Simulation summary

formula, case, method, remark, result
"InGaZnO4 (amorphous, low density, 5.24 g/cm³)", "O atom (bonded to 2 In and 2 Zn at 2.03 to 2.29 Å), pristine, quenched model 5", r2SCAN, such values missed their lab check; a learned potential made the glass, ¹⁷O quadrupole coupling constant (C_Q) -1.91 MHz; EFG asymmetry parameter η 0.83
gas-phase reaction Hf(OtBu)4 + H2O → Hf(OH)(OtBu)3 + tBuOH, -, PBE0-D3(BJ), not checked against measurements, 298 K reaction enthalpy 15.4 kJ/mol; reaction entropy at a temperature of 298 K and a pressure of 1 bar 23 J/(mol K)